compound & case & functional & remark & adsorption energy (negative if bound) [eV] \\
\hline
O2 adsorbed on amorphous HfO2 with 6.7 OH per nm² & coverage 0.84 per nm², intact & HSE06-D3//r²SCAN+rVV10 & not checked against measurements; one small patch, and a learned potential made the glass & -0.21 \\
C2H2 adsorbed on α-quartz SiO2(0001) with 9.7 geminal silanols per nm² & coverage 0.70 per nm², intact & ωB97M-V//r²SCAN+rVV10 & the same calculation in r2SCAN+rVV10 missed its lab check & -0.25 \\
SbEt3 adsorbed on hydroxylated α-Al2O3(0001), with 15.3 bridging OH per nm² & molecular adsorption, coverage 0.73 nm⁻² & ωB97M-V//r²SCAN+rVV10 & not checked against measurements & -0.77 \\
MoO2Cl2 adsorbed on Si(111), with one Cl on each top Si atom & coverage 0.87 per nm², intact & HSE06-D3//r²SCAN+rVV10 & not checked against measurements & -0.41 \\
pyridine adsorbed on Ru(0001), with a quarter layer of O in hcp hollows (2×2) & molecular adsorption, coverage 0.99 nm⁻² & rev-vdW-DF2 & not checked against measurements & -1.42 \\